{"formula": "AgHTa2O6", "sg": "R3", "xc": "SevenNet-l3i5 (machine-learned potential)", "volume [Å³ per atom]": 13}
{"formula": "FePd", "sg": "P63/mmc", "case": "+1% biaxial strain in the (0001) plane", "xc": "MEAM (force field)", "volume [Å³ per atom]": 14}
{"formula": "Ba2TaSnO6", "sg": "P4/mmm", "case": "(001)-plane biaxial strain: +3.6%", "xc": "GGA-PBEsol", "volume [Å³ per atom]": 15}
{"formula": "Nb5C2N3", "sg": "R-3m", "xc": "rSCAN", "volume [Å³ per atom]": 11}